Sn₃TiTeS₇ (Pm) by r²SCAN+D3(BJ) → mean distance between the titanium site and the 6 closest atoms 2.469 Å
Na2ScTiO4 (P2/m) by r2SCAN meta-GGA → mean distance between the titanium site and the 6 closest atoms 2.087 Å
HfTiS2Se2 (Cm) by rVV10 → mean distance between the titanium site and the 6 closest atoms 2.542 Å
WTiSe₄ (P2/m) by r²SCAN+rVV10 → mean distance between the titanium site and the 6 closest atoms 2.541 Å